| Compound | Space group | Functional | net spin moment [μ_B/atom] |
|---|---|---|---|
| Au₂Nb₃ | I4/mmm | optB86b-vdW | 0.00 |